Computed values

* ZnSiF6 (Fm-3m): r²SCAN enthalpy of formation -3.09 eV atom⁻¹
* Co2 Ni1 Sn2 (R3m): GGA-PBEsol enthalpy of formation 0.11 eV atom⁻¹
* S6 Sn1 Zr2 (C2/m): r2SCAN+rVV10+SOC enthalpy of formation -1.41 eV atom⁻¹
* Mg1 P1 Sb1 Si1 (I2_12_12_1): r²SCAN enthalpy of formation -0.27 eV atom⁻¹
* ordered Pb2Ge1.5Si1.5 (Imm2): MACE-MPA-0 (machine-learned potential) enthalpy of formation 0.28 eV atom⁻¹
* In2GaAl3Sb6 (P3m1): PET-OMat-S (machine-learned potential) enthalpy of formation -0.11 eV atom⁻¹
* As2 In4 N1 P1 (P-42m): r2SCAN+D3(BJ) enthalpy of formation -0.19 eV atom⁻¹
* Au1 Ca1 Li1 Zr1 (F-43m): GGA-PBEsol enthalpy of formation -0.15 eV atom⁻¹
* ordered Ti5Al0.5Ga0.5 (C2/m): TM enthalpy of formation -0.19 eV atom⁻¹
* ordered Ba0.5Sr0.5PtGa (P-3m1): MACE-MPA-0 (machine-learned potential) enthalpy of formation -0.80 eV atom⁻¹
* Al1 O6 W1 Y1 (P312): mBEEF enthalpy of formation -3.09 eV atom⁻¹
* Ir3Pd3Ge2Si (Amm2): r²SCAN enthalpy of formation -0.32 eV atom⁻¹
* Co3 Mn4 Ni1 (P4/mmm): r²SCAN enthalpy of formation -0.20 eV atom⁻¹
* MgHgI2 (P63/mmc): WC (remark: doubtful: it includes the strain energy of another functional's geometry) enthalpy of formation -0.86 eV atom⁻¹
* Cs1 S2 V1 (C2/c): SevenNet-l3i5 (machine-learned potential) enthalpy of formation -1.14 eV atom⁻¹
* Al6 Co1 La1 (P4/mmm): r²SCAN enthalpy of formation -0.38 eV atom⁻¹